Computed values

Calculations on WCl5 on clean Cu(100) (coverage 0.99 per nm², intact) with vdW-DF2 yield a shortest bond from adsorbate Cl to surface Cu of 2.43 angstrom.